A substitutional As impurity at the Al site (As$_{\mathrm{Al}}$) in α-aluminum oxide [R$\bar{3}$c] (charge +1, spin 1/2, about C3 symmetry, nucleus: Al with 6 O at 1.82 to 1.99 Å, 2.86 Å from the atom with the most spin, mean of 3 alike) was studied in r2SCAN on HSE06 geometries (remark: this charge is never the stable one), where its quadrupole coupling eQVzz/h of ²⁷Al equals -2.42 MHz and its net spin on the atom (in its Voronoi cell) equals -0.001 electrons.